Simulation summary

* LuBiTe$_3$ [Fddd, No. 70]: r2SCAN E$_f$ -0.89 eV/atom
* ReC [Pm$\bar{3}$m, No. 221]: r2SCAN E$_f$ 0.59 eV/atom
* Li6C3Br2 [I4/mmm]: HSE06 E$_f$ -0.57 eV/atom
* ThSi2-type BaGe$_2$: r2SCAN E$_f$ -0.58 eV/atom
* AlTi$_2$O$_4$ [Fd$\bar{3}$m, No. 227]: PBEsol E$_f$ -2.86 eV/atom
* cubic RuO$_4$: HSE06+D3 E$_f$ -0.38 eV/atom [measured: RuO4 (phase not stated): formation enthalpy = -239.3 kJ/mol, or -0.496 eV/atom]
* Ti$_4$TeO$_{11}$ [P$\bar{1}$, No. 2]: HSE06 E$_f$ -2.60 eV/atom
* NdYbHf$_2$Si$_8$C$_3$N$_{11}$ [P1, No. 1]: r2SCAN E$_f$ -1.27 eV/atom
* K$_7$WMo$_7$O$_{24}$ [R3m, No. 160]: r2SCAN E$_f$ -2.24 eV/atom
* BaHg3Po4 [I-42m]: r2SCAN+rVV10 E$_f$ -0.42 eV/atom
* Cs$_3$Rb$_5$(SH)$_4$I$_4$ [P4, No. 75]: r2SCAN+rVV10 E$_f$ -1.24 eV/atom
* HgV2O6 [Cmce]: r2SCAN+D4 E$_f$ -2.07 eV/atom
* MoO(OH) [Pmn2$_1$, No. 31]: r2SCAN+U E$_f$ -1.66 eV/atom
* PN$_2$H [I2$_1$2$_1$2$_1$, No. 24]: HSE06 E$_f$ -0.43 eV/atom
* Ta$_6$AlSn [Pm$\bar{3}$, No. 200]: r2SCAN E$_f$ -0.11 eV/atom
* La$_3$TaV$_2$O$_9$ [P2$_1$/c, No. 14]: r2SCAN+U E$_f$ -3.33 eV/atom